Relaxed structures from a DFT study of these cases:
- (cyclopentadienyl)tris(dimethylamido)hafnium adsorbed on TiN(111), with a full layer of F in the places of the next N
- the reaction F* + HfCp(NMe2)3 → NMe2* + Hf(C5H5)F(NMe2)2 (HfCp(NMe2)3 = (cyclopentadienyl)tris(dimethylamido)hafnium) on TiN(111), with a full layer of F in the places of the next N

They can include metastable forms and reference structures, such as a clean host or a free molecule. Learned potentials proposed many of the starting structures, and made any amorphous part.

A slab (F12N36O12Ti48), relaxed in r2SCAN+rVV10 with the first 48 atoms held:
108
Lattice="10.3475 0 0 -5.1737 8.9612 0 0 0 32.5" pbc="T T F"
O 1.725 0 6
O 6.898 0 6
O -0.862 1.494 6
O 4.312 1.494 6
O 1.725 2.987 6
O 6.898 2.987 6
O -0.862 4.481 6
O 4.312 4.481 6
O -3.449 5.974 6
O 1.725 5.974 6
O -0.862 7.468 6
O 4.312 7.468 6
Ti 3.449 0 6.95
Ti 8.623 0 6.95
Ti 0.862 1.494 6.95
Ti 6.036 1.494 6.95
Ti -1.725 2.987 6.95
Ti 3.449 2.987 6.95
Ti 0.862 4.481 6.95
Ti 6.036 4.481 6.95
Ti -1.725 5.974 6.95
Ti 3.449 5.974 6.95
Ti -4.312 7.468 6.95
Ti 0.862 7.468 6.95
N 0 0 8.17
N 5.174 0 8.17
N 2.587 1.494 8.17
N 7.761 1.494 8.17
N 0 2.987 8.17
N 5.174 2.987 8.17
N -2.587 4.481 8.17
N 2.587 4.481 8.17
N 0 5.974 8.17
N 5.174 5.974 8.17
N -2.587 7.468 8.17
N 2.587 7.468 8.17
Ti 1.725 0 9.389
Ti 6.898 0 9.389
Ti -0.862 1.494 9.389
Ti 4.312 1.494 9.389
Ti 1.725 2.987 9.389
Ti 6.898 2.987 9.389
Ti -0.862 4.481 9.389
Ti 4.312 4.481 9.389
Ti -3.449 5.974 9.389
Ti 1.725 5.974 9.389
Ti -0.862 7.468 9.389
Ti 4.312 7.468 9.389
N 3.449 0 10.619
N 0.862 1.494 10.619
N 6.035 1.493 10.621
N -1.725 2.988 10.619
N 3.449 2.986 10.621
N 0.862 4.479 10.621
N 6.036 4.481 10.619
N -1.725 5.973 10.621
N 3.449 5.974 10.619
N -4.312 7.467 10.621
N 0.862 7.468 10.619
N 3.449 8.96 10.621
Ti 0.002 0.005 11.87
Ti 2.585 1.491 11.868
Ti 7.763 1.497 11.867
Ti -0.002 2.985 11.87
Ti 5.177 2.992 11.871
Ti 2.59 4.484 11.869
Ti 7.759 4.478 11.87
Ti 0.003 5.979 11.868
Ti 5.172 5.973 11.868
Ti -2.584 7.472 11.869
Ti 2.585 7.466 11.869
Ti -0.001 8.959 11.868
N 1.725 0.001 13.076
N -0.862 1.494 13.075
N 4.309 1.491 13.086
N 1.722 2.984 13.082
N 6.899 2.988 13.077
N -0.864 4.478 13.086
N 4.313 4.481 13.077
N 1.725 5.975 13.076
N 6.897 5.971 13.083
N -0.862 7.468 13.075
N 4.309 7.466 13.086
N 1.723 8.957 13.083
Ti 8.623 0.007 14.165
Ti 0.856 1.484 14.166
Ti 6.041 1.496 14.164
Ti 3.448 2.993 14.164
Ti 8.615 2.973 14.167
Ti 0.867 4.484 14.164
Ti 6.031 4.472 14.166
Ti -1.723 5.979 14.164
Ti 3.443 5.961 14.166
Ti -4.307 7.47 14.164
Ti 0.853 7.457 14.166
Ti -1.731 8.949 14.166
F 5.175 0.003 15.411
F 2.589 1.495 15.41
F 7.759 1.491 15.429
F 0.001 2.99 15.41
F 5.172 2.984 15.42
F -2.585 4.483 15.41
F 2.585 4.478 15.427
F -0.002 5.971 15.424
F 5.175 5.978 15.411
F -2.588 7.465 15.426
F 2.588 7.469 15.408
F 5.172 8.959 15.422

A slab (C2F11H6N37O12Ti48), relaxed in r2SCAN+rVV10 with the first 48 atoms held:
116
Lattice="10.3475 0 0 -5.1737 8.9612 0 0 0 32.5" pbc="T T F"
O 1.725 0 6
O 6.898 0 6
O -0.862 1.494 6
O 4.312 1.494 6
O 1.725 2.987 6
O 6.898 2.987 6
O -0.862 4.481 6
O 4.312 4.481 6
O -3.449 5.974 6
O 1.725 5.974 6
O -0.862 7.468 6
O 4.312 7.468 6
Ti 3.449 0 6.95
Ti 8.623 0 6.95
Ti 0.862 1.494 6.95
Ti 6.036 1.494 6.95
Ti -1.725 2.987 6.95
Ti 3.449 2.987 6.95
Ti 0.862 4.481 6.95
Ti 6.036 4.481 6.95
Ti -1.725 5.974 6.95
Ti 3.449 5.974 6.95
Ti -4.312 7.468 6.95
Ti 0.862 7.468 6.95
N 0 0 8.17
N 5.174 0 8.17
N 2.587 1.494 8.17
N 7.761 1.494 8.17
N 0 2.987 8.17
N 5.174 2.987 8.17
N -2.587 4.481 8.17
N 2.587 4.481 8.17
N 0 5.974 8.17
N 5.174 5.974 8.17
N -2.587 7.468 8.17
N 2.587 7.468 8.17
Ti 1.725 0 9.389
Ti 6.898 0 9.389
Ti -0.862 1.494 9.389
Ti 4.312 1.494 9.389
Ti 1.725 2.987 9.389
Ti 6.898 2.987 9.389
Ti -0.862 4.481 9.389
Ti 4.312 4.481 9.389
Ti -3.449 5.974 9.389
Ti 1.725 5.974 9.389
Ti -0.862 7.468 9.389
Ti 4.312 7.468 9.389
N 3.445 0.001 10.618
N 0.871 1.508 10.616
N 6.037 1.498 10.618
N -1.719 2.991 10.621
N 3.451 2.985 10.623
N 0.863 4.482 10.627
N 6.019 4.48 10.616
N -1.721 5.975 10.615
N 3.448 5.973 10.628
N 0.869 7.454 10.618
N 6.03 7.465 10.621
N 3.446 8.958 10.615
Ti 0.006 0.026 11.816
Ti 2.592 4.473 11.844
Ti 7.739 4.489 11.815
Ti 0.008 8.951 11.816
Ti 2.585 1.493 11.878
Ti 7.772 1.493 11.872
Ti 0.001 2.987 11.888
Ti 5.172 2.991 11.882
Ti 0.001 5.968 11.888
Ti 5.173 5.976 11.888
Ti -2.592 7.459 11.873
Ti 2.591 7.463 11.887
N -0.85 1.505 13.045
N 6.879 5.968 13.041
N -0.866 7.448 13.04
N 1.742 8.953 13.039
N 4.297 1.517 13.09
N 1.721 2.992 13.091
N 6.902 2.985 13.078
N -0.835 4.483 13.111
N 4.308 4.486 13.096
N 1.723 5.976 13.121
N 4.294 7.443 13.112
N -3.45 8.959 13.079
Ti 8.649 0.04 14.131
Ti 6.044 1.436 14.144
Ti -1.781 5.969 14.133
Ti 0.823 7.533 14.146
Ti -1.683 8.924 14.144
Ti 0.839 1.48 14.16
Ti -1.718 2.988 14.153
Ti 3.417 3.032 14.209
Ti 6.061 4.493 14.159
Ti 6.03 7.462 14.152
Ti 1.016 4.484 14.329
Ti 3.364 5.837 14.333
F -0.125 6.005 15.332
F 2.62 7.588 15.336
F 2.573 1.384 15.375
F 7.764 1.497 15.409
F 5.28 2.945 15.373
F -0.019 2.964 15.438
F -2.577 4.476 15.42
F 5.204 5.978 15.435
F -2.591 7.466 15.409
F 5.172 8.95 15.416
F 5.167 0.011 15.461
N 2.307 4.968 16.039
H 3.429 3.101 16.282
C 2.917 3.889 16.826
H 1.279 6.731 16.792
C 1.794 5.845 17.128
H 2.166 3.369 17.432
H 3.69 4.287 17.497
H 1.097 5.276 17.754
H 2.632 6.167 17.756
